First-principles data

With DFT-PBEsol, we obtain for SnGe2C [R3m] (remark: without LO-TO splitting) a maximum zone-center phonon frequency (no LO-TO splitting) of 595 cm^-1. With DFT-r2SCAN, we obtain for HfPtRhIn intermetallic [F-43m] (remark: without LO-TO splitting) a maximum zone-center phonon frequency (no LO-TO splitting) of 160 cm^-1. Calculations on Sb2S2Te [R3m] with rVV10 (remark: without LO-TO splitting) yield a maximum zone-center phonon frequency (no LO-TO splitting) of 234 cm^-1. With PET-MAD-S 1.6 (machine-learned potential), we obtain for BaSiF6 [R-3m] (+1% uniaxial strain along [0001]) (remark: without LO-TO splitting) a maximum zone-center phonon frequency (no LO-TO splitting) of 703 cm^-1. Calculations on ScZrRuFe [F-43m] with MACE-MPA-0 (machine-learned potential) (remark: without LO-TO splitting) yield a maximum zone-center phonon frequency (no LO-TO splitting) of 234 cm^-1. With PET-OMat-S (machine-learned potential), we obtain for Ti4TaIr3 intermetallic [I4/mmm] (remark: without LO-TO splitting) a maximum zone-center phonon frequency (no LO-TO splitting) of 320 cm^-1. With DFT-r2SCAN, we obtain for antiperovskite Sr3SnO (remark: without LO-TO splitting) a maximum zone-center phonon frequency (no LO-TO splitting) of 251 cm^-1. With SevenNet-l3i5 (machine-learned potential), we obtain for In2Al2N3As [Pmm2] (on the lattice of Ga2Al2N3As) (remark: doubtful: it relaxed to a cell whose proportions differ from the given one's by over 8%; without LO-TO splitting) a maximum zone-center phonon frequency (no LO-TO splitting) of 768 cm^-1. Calculations on Hf2Cr3Pt intermetallic [R-3m] with DFT-r2SCAN (remark: without LO-TO splitting) yield a maximum zone-center phonon frequency (no LO-TO splitting) of 315 cm^-1. Calculations on tetragonal YSi2 (+1.5% biaxial strain in the (110) plane) with PET-OMat-S (machine-learned potential) (remark: without LO-TO splitting) yield a maximum zone-center phonon frequency (no LO-TO splitting) of 377 cm^-1. With MACE-MPA-0 (machine-learned potential), we obtain for Sc2BiSbO8 [Immm] (remark: without LO-TO splitting) a maximum zone-center phonon frequency (no LO-TO splitting) of 673 cm^-1. Calculations on molybdenum tungsten nitride (Mo3WN4) [P-6m2] (-1.6% uniaxial strain along [11-20]) with PET-OMat-S (machine-learned potential) (remark: without LO-TO splitting) yield a maximum zone-center phonon frequency (no LO-TO splitting) of 616 cm^-1. Calculations on Tl2MgSiS4 [I-42m] with vdW-DF-C09 (remark: without LO-TO splitting) yield a maximum zone-center phonon frequency (no LO-TO splitting) of 495 cm^-1. With DFT-PBEsol, we obtain for barium platinum oxide (BaPt4O8) [R-3m] (remark: without LO-TO splitting) a maximum zone-center phonon frequency (no LO-TO splitting) of 525 cm^-1. With DFT-HSE06, we obtain for ZnLuGaSe2STe [P1] (remark: without LO-TO splitting) a maximum zone-center phonon frequency (no LO-TO splitting) of 327 cm^-1. With DFT-r2SCAN, we obtain for Sr2FeO2F2 [I4/mmm] (-3.6% uniaxial strain along [110], other dimensions held) (remark: without LO-TO splitting) a maximum zone-center phonon frequency (no LO-TO splitting) of 550 cm^-1. With r2SCAN+D3(BJ), we obtain for chalcopyrite LiInTe2 [I-42d] (+1.6% biaxial strain in the (110) plane) (remark: without LO-TO splitting) a maximum zone-center phonon frequency (no LO-TO splitting) of 324 cm^-1. Calculations on NbCr2C2 [R-3m] with DFT-HSE06 (remark: without LO-TO splitting) yield a maximum zone-center phonon frequency (no LO-TO splitting) of 624 cm^-1. Calculations on Al4BSb5 [R3m] with SevenNet-0 (machine-learned potential) (remark: without LO-TO splitting) yield a maximum zone-center phonon frequency (no LO-TO splitting) of 469 cm^-1. Calculations on hafnium carbide (Hf2C) [R-3m] with PET-OMAD-S (machine-learned potential) (remark: without LO-TO splitting) yield a maximum zone-center phonon frequency (no LO-TO splitting) of 605 cm^-1. With DFT-r2SCAN, we obtain for kesterite-type Ag2ZnGeS4 (remark: without LO-TO splitting) a maximum zone-center phonon frequency (no LO-TO splitting) of 373 cm^-1. Calculations on CdCoNiPb intermetallic [F-43m] with DFT-PBEsol (remark: without LO-TO splitting) yield a maximum zone-center phonon frequency (no LO-TO splitting) of 174 cm^-1. Calculations on scandium rubidium oxide (ScRbO2) [P6_3/mmc] with DFT-PBEsol (remark: without LO-TO splitting) yield a maximum zone-center phonon frequency (no LO-TO splitting) of 589 cm^-1. With PET-OMAD-S (machine-learned potential), we obtain for rubidium tin hydride (RbSnH) [Ama2] (remark: without LO-TO splitting) a maximum zone-center phonon frequency (no LO-TO splitting) of 1470 cm^-1. Calculations on VNb2 intermetallic [I4/mmm] with DFT-PBEsol (remark: without LO-TO splitting) yield a maximum zone-center phonon frequency (no LO-TO splitting) of 206 cm^-1. Calculations on gold copper tin antimonide (Au2Cu2SnSb) [I4mm] with DFT-PBEsol (remark: without LO-TO splitting) yield a maximum zone-center phonon frequency (no LO-TO splitting) of 184 cm^-1. With DFT-PBEsol, we obtain for indium gallium aluminum arsenide (InGa4Al2As7) [R3m] (remark: without LO-TO splitting) a maximum zone-center phonon frequency (no LO-TO splitting) of 375 cm^-1. Calculations on molybdenum fluoride (MoF3) [R-3c] with DFT-PBEsol (remark: not the ground state; without LO-TO splitting) yield a maximum zone-center phonon frequency (no LO-TO splitting) of 563 cm^-1. With DFT-HSE06, we obtain for hexagonal ZrO [P-62m] (remark: without LO-TO splitting) a maximum zone-center phonon frequency (no LO-TO splitting) of 536 cm^-1. Calculations on TiIr [Cmmm] (+1.5% biaxial strain in the (001) plane) with DFT-HSE06 (remark: without LO-TO splitting) yield a maximum zone-center phonon frequency (no LO-TO splitting) of 309 cm^-1. Calculations on Al2SiSe [I-42d] with DFT (LDA) (remark: without LO-TO splitting) yield a maximum zone-center phonon frequency (no LO-TO splitting) of 473 cm^-1. Calculations on lithium cadmium aluminum selenide (LiCd2AlSe4) [I-42m] with DFT-HSE06 (remark: without LO-TO splitting) yield a maximum zone-center phonon frequency (no LO-TO splitting) of 357 cm^-1.